Boltzmann equation in PET-MAD, on a structure that the potential relaxed and DFT didn't predicts that Zn2Ga2SnAs4Se (space group I-4m2) (temperature: 300) has a relative coherence contribution to the lattice thermal conductivity at 300 K (BTE, machine-learned potential) of 1.26 %, a proportion of heat-carrying phonon scattering due to 4-phonon interactions at 300 K (Peierls-Boltzmann equation, machine-learning force field) of 10.9 %, a MFP below which phonons contribute 50% of κ_lat at 300 K (ML potential, BTE) of 117.5 nm, a κph(300 K) along a from Boltzmann transport with a machine-learned force field of 15.60 W/m·K, a lattice thermal conductivity along the b axis at 300 K from the Boltzmann transport equation with a machine-learning potential of 15.60 W/m·K and a c-axis lattice thermal conductivity at 300 K from the Boltzmann transport equation with a machine-learned potential of 9.50 W/m·K.